Calculated properties

Q: What does r²SCAN give for calcium fluosilicate [Fm-3m]?
A: The lowest optical phonon at the zone centre (negative if imaginary) is -33.85 cm⁻¹, the mean electronic relative permittivity is 1.784, the long-wavelength refractive index (mean over directions) is 1.335 and the birefringence (extraordinary less ordinary index) is 0.000.